Calculated properties

| Compound | Case | Method | Remark | Arithmetic mean of the F-Ge ICOHP over added F atoms bonded to 1 Ge [eV] | ICOBI_avg (F–Ge) for added F with 1 F–Ge bonds |
|---|---|---|---|---|---|
| F-covered Ge(100) at 6.3 F atoms/nm², starting from the clean p(2×2) buckled-dimer surface | 1.28 nm² surface cell | r2SCAN+rVV10 | from a provisional projection | -7.13 | 0.70 |